DFT results

formula  space group  case  theory  remark  result  experiment
LiAg2H6  P321  +3% biaxial strain in the (10-10) plane, other dimensions held  LDA  -  density of states within about 0.2 eV of the Fermi energy 0.111 states/eV per atom; E(ε) − E(0) 5.142 meV per atom; mean in-plane stress (negative in compression) 3.083 GPa  -
hexagonal KMo₂AgC₂  P6̄m2  uniaxial strain ∥ [0001]: -1.5%  PBE  -  density of states within about 0.2 eV of the Fermi energy 0.607 states/eV per atom; E(ε) − E(0) 2.180 meV per atom; longitudinal stress in uniaxial tension (+) or compression (−) -2.609 GPa  -
tetragonal NiHgSi₄  P4/mmm  under 6 GPa pressure  LDA  -  density of states within about 0.2 eV of the Fermi energy 0.415 states/eV per atom  -
tetragonal NaYBi₆  P4/mmm  under 1.5 GPa pressure  PBEsol  -  density of states within about 0.2 eV of the Fermi energy 0.469 states/eV per atom  -
hexagonal TiMoN₂  P6̄m2  ε_biax = -1% in the (101̄0) plane  r2SCAN  -  density of states within about 0.2 eV of the Fermi energy 0.302 states/eV per atom; Fermi-surface average of vF 2.233 10⁵ m/s  -
L10 FeNi  P4/mmm  +2% biaxial strain in the (001) plane, other dimensions held  rSCAN  -  density of states within about 0.2 eV of the Fermi energy 0.663 states/eV per atom; Fermi-surface average of vF 4.917 10⁵ m/s; spin polarisation in the vicinity of the Fermi level -58.90 %; maximum spin magnetic moment on a single atom 2.957 μB; E(ε) − E(0) 11.32 meV per atom; mean in-plane stress (negative in compression) 7.882 GPa  unstrained Fe0.5Ni0.5 (alloy, Fm-3m): ordered moment 2.54 μB (single crystal, for Fe, 300 K, disordered, neutron scattering)
WNbP2Br2  P-6m2  +1.6% biaxial strain in the (0001) plane  r2SCAN+rVV10  -  density of states within about 0.2 eV of the Fermi energy 0.681 states/eV per atom  -
Heusler AuCuZn2  Fm-3m  -  PBE  -  density of states within about 0.2 eV of the Fermi energy 0.247 states/eV per atom; Fermi-surface average of vF 13.57 10⁵ m/s; C11 115.0 GPa; C12 117.4 GPa; C44 55.79 GPa  -
orthorhombic TaTi₃Si₄  Pmmm  (100) biaxial strain, ε∥ = +2.4%, ε⊥ = 0  PBEsol  -  density of states within about 0.2 eV of the Fermi energy 0.589 states/eV per atom  -
cubic V₆OsGe  Pm3̄  +3% strain along [110], no Poisson relaxation  PBE  -  density of states within about 0.2 eV of the Fermi energy 0.901 states/eV per atom; E(ε) − E(0) 11.58 meV per atom; longitudinal stress in uniaxial tension (+) or compression (−) 9.010 GPa  -
cubic AgCu₂In  F4̄3m  under 6 GPa pressure  WC  -  density of states within about 0.2 eV of the Fermi energy 0.255 states/eV per atom; Fermi-surface average of vF 13.20 10⁵ m/s  -
IrCo2Ni  Pmm2  -  PBEsol  -  density of states within about 0.2 eV of the Fermi energy 1.033 states/eV per atom; Fermi-surface average of vF 2.652 10⁵ m/s; spin polarisation in the vicinity of the Fermi level -33.53 %; maximum spin magnetic moment on a single atom 1.935 μB  -
MgSn3S4  R-3m  -  PBEsol  -  density of states within about 0.2 eV of the Fermi energy 0.029 states/eV per atom  -
WC-type NbN  P-6m2  -1% uniaxial strain along [0001]  LDA+SOC  -  density of states within about 0.2 eV of the Fermi energy 0.131 states/eV per atom  -
orthorhombic TaNbAsP  Imm2  under 10 GPa pressure  PBE  -  density of states within about 0.2 eV of the Fermi energy 0.157 states/eV per atom  -
tetragonal Ir₂Cu  I4/mcm  -  r2SCAN+rVV10  -  density of states within about 0.2 eV of the Fermi energy 1.233 states/eV per atom  -
breithauptite (NiSb)  P63/mmc  +2% biaxial strain in the (0001) plane  PBEsol+SOC  -  density of states within about 0.2 eV of the Fermi energy 0.574 states/eV per atom; Fermi-surface average of vF 5.480 10⁵ m/s  -
Ag2Sn  R-3m  -  PBE  -  density of states within about 0.2 eV of the Fermi energy 0.289 states/eV per atom; Fermi-surface average of vF 11.24 10⁵ m/s  -
CsCl-type ruthenium monosilicide  Pm3̄m  ε_biax = +1% in the (001) plane  PBE  -  density of states within about 0.2 eV of the Fermi energy 0.124 states/eV per atom  -
tetragonal CuSnO₂  P4mm  +4.5% strain along [001], no Poisson relaxation  LDA  -  density of states within about 0.2 eV of the Fermi energy 0.429 states/eV per atom; Fermi-surface average of vF 3.247 10⁵ m/s  -
rhombohedral Ta₂RuNiSi₂  R3̄m  -  revPBE  doubtful  density of states within about 0.2 eV of the Fermi energy 0.237 states/eV per atom  -
trigonal In₂NP  P3̄m1  -  LDA  -  density of states within about 0.2 eV of the Fermi energy 0.410 states/eV per atom; Fermi-surface average of vF 6.697 10⁵ m/s  -
orthorhombic Ta₂WMo₂  Fmmm  +1.6% strain along [001], no Poisson relaxation  PBE  -  density of states within about 0.2 eV of the Fermi energy 0.565 states/eV per atom  -
hexagonal ordered Hf₀.₅Zr₀.₅N  P6̄m2  -  r2SCAN  -  density of states within about 0.2 eV of the Fermi energy 0.257 states/eV per atom  -
W2CoNi  Pmmm  +0.75% biaxial strain in the (001) plane  PBE  -  density of states within about 0.2 eV of the Fermi energy 0.743 states/eV per atom; Fermi-surface average of vF 3.691 10⁵ m/s; E(ε) − E(0) 2.353 meV per atom; mean in-plane stress (negative in compression) 3.994 GPa  -
tetragonal nickel sulphide (NiS)  P4₂/mmc  constrained to the PtS lattice  PBEsol  doubtful  density of states within about 0.2 eV of the Fermi energy 0.601 states/eV per atom  -
NbWS2Se2  -  sheet, -0.5% uniaxial strain along a shortest lattice vector  PBE  -  density of states within about 0.2 eV of the Fermi energy 0.504 states/eV per atom  -
tetragonal Cu₃Au₅  I4/mmm  -  PBE  -  density of states within about 0.2 eV of the Fermi energy 0.285 states/eV per atom  -
C15 CaAl2  Fd-3m  -  LDA  -  density of states within about 0.2 eV of the Fermi energy 0.467 states/eV per atom  -
ZrSi2Nb2N5  R3m  -  PBE  doubtful  density of states within about 0.2 eV of the Fermi energy 0.353 states/eV per atom  -
rhombohedral Pb₂Si₃CGe₄  R3m  under 4.5 GPa pressure  AM05  -  density of states within about 0.2 eV of the Fermi energy 0.242 states/eV per atom  -
orthorhombic ZrAg₅Sn₂  Pmm2  ε_biax = +2% in the (100) plane  PBEsol  -  density of states within about 0.2 eV of the Fermi energy 0.451 states/eV per atom; E(ε) − E(0) 6.918 meV per atom; mean in-plane stress (negative in compression) 2.772 GPa  -